compound; space group; system; theory; remark; highest optical phonon frequency at Γ [cm^-1]
ThPt2Si2; I4/mmm, no. 139; in the ThNi2Si2 lattice; PET-OMat-S (machine-learned potential); without LO-TO splitting; 555
CsSnClI2; Pmmm, no. 47; -; revPBE; without LO-TO splitting; 102